First-principles data

| compound | space group | system | method | remark | result | expt. |
|---|---|---|---|---|---|---|
| arsenic trioxide | P31c | external pressure of 10 GPa | r²SCAN+D3(BJ) | - | mean clamped-ion dielectric constant 5.214; directionally averaged long-wavelength refractive index 2.284; birefringence (n$_e$ − n$_o$) 0.196 | As2O3 (claudetite, P21/c) at ambient pressure: size of the birefringence = 0.14 (greatest minus least index); As2O3 (phase not stated) at ambient pressure: refractive index = 1.755 (single crystal, at 589 nm) |
| ZrGeO4 | C2221 | on the lattice of TiGeO4 | hybrid DFT (HSE06) | - | theoretical energy gap 6.4 eV | - |
| lithium aluminum disulfide | I$\bar{4}$2d | - | PET-OMat-S (machine-learned potential) | - | V/N 20 Å³ per atom | - |
| ordered Zr$_{0.75}$Hf$_{0.25}$Zn | P4/mmm | - | DFT (r2SCAN) | - | crystallographic density D$_x$ 8.155 g/cm^3; average distance from each atom to its closest neighbor 2.860 angstrom; a-axis lattice constant 3.310 angstrom; c 13.27 angstrom; mean distance d$_{avg}$ of the 8 nearest atoms from the Zr site 2.879 angstrom | - |
| ordered Hf$_{0.5}$Zr$_{0.5}$O$_2$ | I$\bar{4}$m2 | - | DD-r²SCANH | - | theoretical energy gap 6.7 eV | - |
| RuPSe | P2$_1$/c | - | rev-vdW-DF2 | - | V/N 17 Å³ per atom | - |
| PtPdNi$_4$ | F$\bar{4}$3m | - | MACE-MPA-0 (machine-learned potential) | without LO-TO splitting | maximum zone-center phonon frequency (no LO-TO splitting) 352 cm^-1 | - |
| Ba3SrNb2O9 | P-3m1 | +2.4% biaxial strain in the (0001) plane | hybrid DFT (HSE06) | - | theoretical energy gap 4.2 eV | - |
| K$_5$NCl$_2$ | R$\bar{3}$m | - | optB88-vdW | - | V/N 30 Å³ per atom | - |
| MgZr$_3$N$_4$ | I4/mmm | - | r²SCAN+D3(BJ)+SOC | - | formation enthalpy -1.9 eV/atom | - |
| CaZnP | C2/m | +3% strain along the [010] axis, no transverse cell relaxation | GW (G0W0 from r²SCAN) | - | theoretical energy gap 1.2 eV | - |
| Zn2SSe | P3m1 | at 4 GPa | LDA+U | - | V/N 19 Å³ per atom | - |
| CsVI6 | C2/m | - | DFT (r2SCAN) | doubtful: it relaxed to a cell whose proportions differ from the given one's by over 8%; without LO-TO splitting | maximum zone-center phonon frequency (no LO-TO splitting) 223 cm^-1 | - |
| Cu$_2$ZnGeSeS$_2$Te | Cm | - | r²SCAN0 | - | theoretical energy gap 1.9 eV | - |
| ordered Sr$_{0.5}$Ca$_{0.5}$O | P4/mmm | - | DFT (r2SCAN) | - | V/N 16 Å³ per atom | - |
| ordered Cd$_{0.8}$Zn$_{0.2}$Se$_{0.4}$Te$_{0.6}$ | R3m | - | hybrid DFT (HSE06) | - | theoretical smallest direct gap 0.958 eV; direction-averaged hole mass m$_h$ (harmonic mean) 0.263 mₑ | - |